Calculated properties

DD-r2SCAN gives O-site P (P(O)) in rock-salt magnesium monoxide (μ_tot(q = +2) = 1 μB, μ_tot(q = +1) = 2 μB) (remark: one charge is never the lowest (negative U)) a ΔQ (+2/+1) of 5.08 amu^½ Å and a largest shift in atomic position between the relaxed +2 and +1 charge states of 0.78 Å.

DD-r2SCAN predicts that Au on Si's site next to interstitial F in diamond cubic Si (space group Fd-3m) (net spin 0 μB at charge +2 and 1 μB at charge +1) (remark: it has rearranged away from the named sites) has a ΔQ (+2/+1) of 2.36 amu^½ Å and a largest shift in atomic position between the relaxed +2 and +1 charge states of 0.14 Å.

DD-r2SCAN predicts that an O vacancy defect (Vac(O)) in HfZrO4 (hafnium zirconate) (space group Pc) (at an O site coordinated by 2 Hf and 2 Zr (mean distance 2.19 Å), magnetic moment 1 μB in charge state -1 and 0 μB in charge state -2) has a ΔQ (-1/-2) of 1.98 amu^½ Å and a largest shift in atomic position between the relaxed -1 and -2 charge states of 0.11 Å.

HSE06 predicts that substitutional Hf (Hf(C)) in cubic diamond (carbon) (μ_tot(q = 0) = 0 μB, μ_tot(q = -1) = 1 μB) has a ΔQ (0/-1) of 5.89 amu^½ Å and a largest shift in atomic position between the relaxed 0 and -1 charge states of 0.41 Å.

DD-r2SCAN predicts that a vacancy of C in 4H-SiC (space group P63mc) (on the quasi-cubic site of C, net spin 1 μB at charge -1 and 0 μB at charge -2) (remark: one charge is never the lowest (negative U); this level is far from its measurements) has a ΔQ (-1/-2) of 2.44 amu^½ Å and a largest shift in atomic position between the relaxed -1 and -2 charge states of 0.36 Å.

HSE06 gives the vacancy–As complex (Vac(O)–As(Si)) in alpha-quartz silicon(IV) oxide (spin-polarized, total moment 0 μB at charge state +1 and 1 μB at charge state 0, not the lowest-energy structure but a metastable one at charge state +1) a ΔQ (+1/0) of 6.45 amu^½ Å and a largest shift in atomic position between the relaxed +1 and 0 charge states of 0.55 Å.

r2SCAN gives a N interstitial defect (N(i)) in InGaZnO4 (indium gallium zinc oxide) (space group P2/m) (no cation disorder, net spin moment 2 μB in charge state +1 and 1 μB in charge state 0, charge state +1 being a metastable configuration) (remark: one charge is never the lowest (negative U)) a ΔQ (+1/0) of 3.00 amu^½ Å and a largest shift in atomic position between the relaxed +1 and 0 charge states of 0.16 Å.

r2SCAN gives Al-site Rh (Rh(Al)) in alpha-aluminum(III) oxide (μ_tot(q = +2) = 2 μB, μ_tot(q = +1) = 1 μB) a ΔQ (+2/+1) of 0.84 amu^½ Å and a largest shift in atomic position between the relaxed +2 and +1 charge states of 0.09 Å.

HSE06 gives missing O atom near the interface of amorphous SiO2 with amorphous InGaZnO4, atomistic model 2 (2-coordinated site (all Si) in amorphous SiO2, 5.7 Å away from interface 1) (remark: one site in one model; this method missed its lab check; includes rebonding) a ΔQ (+2/0) of 22.9 amu^½ Å.

r2SCAN gives Ga-site Sr (Sr(Ga)) in hexagonal gallium mononitride (μ_tot(q = +1) = 2 μB, μ_tot(q = 0) = 1 μB) (remark: one charge would lose its carrier to a band) a ΔQ (+1/0) of 2.19 amu^½ Å and a largest shift in atomic position between the relaxed +1 and 0 charge states of 0.16 Å.

HSE06 predicts that the vacancy–Mg complex (Vac(N)–Mg(Si)) in β-trisilicon tetranitride (space group P6_3/m) (N site type: 3 × Si at mean 1.73 Å, spin polarization 1 μB at q = 0 and 0 μB at q = -1) (remark: one charge is never the lowest (negative U)) has a ΔQ (0/-1) of 2.84 amu^½ Å and a largest shift in atomic position between the relaxed 0 and -1 charge states of 0.35 Å.

DD-r2SCAN gives the vacancy–B complex (Vac(Ge)–B(Si)) in zinc-blende GeSi (ordered alloy, total magnetic moment 0 μB for q = -1 and 1 μB for q = -2) (remark: the same atoms are lower as another defect; the spin is unsure; the pair isn't bound at some charges) a ΔQ (-1/-2) of 4.85 amu^½ Å and a largest shift in atomic position between the relaxed -1 and -2 charge states of 0.45 Å.

r2SCAN predicts that an As-on-Ga antisite defect (As(Ga)) in zinc-blende gallium monoarsenide (space group F-43m) (μ_tot(q = +2) = 0 μB, μ_tot(q = +1) = 1 μB) has a ΔQ (+2/+1) of 1.72 amu^½ Å and a largest shift in atomic position between the relaxed +2 and +1 charge states of 0.08 Å.

HISS predicts that Zr-site Li (Li(Zr)) in baddeleyite (zirconium(IV) oxide) (μ_tot(q = 0) = 1 μB, μ_tot(q = -1) = 0 μB) has a ΔQ (0/-1) of 2.96 amu^½ Å and a largest shift in atomic position between the relaxed 0 and -1 charge states of 0.31 Å.

r2SCAN predicts that an In-on-As antisite defect (In(As)) in CuAu-type As2GaIn (μ_tot(q = +1) = 1 μB, μ_tot(q = 0) = 0 μB) has a ΔQ (+1/0) of 4.09 amu^½ Å and a largest shift in atomic position between the relaxed +1 and 0 charge states of 0.19 Å.

HISS predicts that a Ge interstitial (Ge(i)) in diamond-cubic germanium (μ_tot(q = +2) = 0 μB, μ_tot(q = +1) = 1 μB) (remark: one charge is never the lowest (negative U)) has a ΔQ (+2/+1) of 10.65 amu^½ Å and a largest shift in atomic position between the relaxed +2 and +1 charge states of 0.89 Å.

r2SCAN gives a Zn vacancy defect (Vac(Zn)) in wurtzite zinc monoxide (space group P6_3mc) (μ_tot(q = -1) = 1 μB, μ_tot(q = -2) = 0 μB) a ΔQ (-1/-2) of 0.76 amu^½ Å and a largest shift in atomic position between the relaxed -1 and -2 charge states of 0.07 Å.

HISS gives the vacancy–Be complex (Vac(Al)–Be(Al)) in wurtzite aluminium nitride (μ_tot(q = -2) = 0 μB, μ_tot(q = -3) = 1 μB) (remark: the spin is unsure; may be a broken-symmetry spin state; the pair isn't bound at some charges) a ΔQ (-2/-3) of 1.31 amu^½ Å and a largest shift in atomic position between the relaxed -2 and -3 charge states of 0.13 Å.

r2SCAN gives an Ag interstitial defect (Ag(i)) in monoclinic hafnium(IV) oxide (space group P2_1/c) (μ_tot(q = +2) = 1 μB, μ_tot(q = +1) = 0 μB) a ΔQ (+2/+1) of 8.37 amu^½ Å and a largest shift in atomic position between the relaxed +2 and +1 charge states of 0.72 Å.

HSE06 gives a H interstitial defect (H(i)) in A-lanthanum sesquioxide (spin-polarized, total moment 1 μB at charge state 0 and 0 μB at charge state -1, not the lowest-energy structure but a metastable one at charge state 0) (remark: one charge is never the lowest (negative U)) a ΔQ (0/-1) of 3.40 amu^½ Å and a largest shift in atomic position between the relaxed 0 and -1 charge states of 0.09 Å.

HSE06 predicts that interstitial O near the interface of amorphous HfO2 on amorphous In3GaZn2O8 (5.8 Å into the amorphous In3GaZn2O8 from interface 2, bonded to 1 O at charge +2, bonded to 1 Ga + 2 In + 1 Zn at charge -2) (remark: one site in one model; a metastable level; the glass itself may hold the carrier; includes a wider rearrangement of the stack; the defect moves or rebonds away from this site; not converged with the cell's size; this method missed its lab check; includes rebonding) has a ΔQ (+2/+1) of 29.3 amu^½ Å.

HSE06 gives interstitial H near the interface of HfO2/SiO2 on Si(110) (2.7 Å into the amorphous SiO2 from interface 3, the second interface of SiO2 with HfO2, bonded to 1 O at charge +1, bonded to 2 Hf at charge -1) (remark: one site in one model; one charge is only metastable; its depth differs with its charge; this method missed its lab check; includes rebonding) a ΔQ (0/-1) of 16.1 amu^½ Å.

HSE06 predicts that oxygen vacancy near the HfO2/GaN(0001) interface (HfO2/GaN interface #1 (Ga-polar, (0001)), 2.5 Å on the amorphous HfO2 side, bonded to 3 Hf) (remark: one site in one model; one charge is only metastable; the defect moves or rebonds away from this site; a lower structure may be missing; this method missed its lab check; includes rebonding) has a ΔQ (+2/0) of 14.2 amu^½ Å.

HSE06 gives V_O defect in the interface region of a-HfO2 on a-InGaZnO4 (distance to interface 1 = 6.4 Å, in a-InGaZnO4, nearest neighbors 1 × Ga, 2 × In, 1 × Zn) (remark: one site in one model; one charge is only metastable; the glass itself may hold the carrier; the defect moves or rebonds away from this site; not converged with the cell's size; a lower structure may be missing; this method missed its lab check; includes rebonding) a ΔQ (+2/0) of 26.5 amu^½ Å.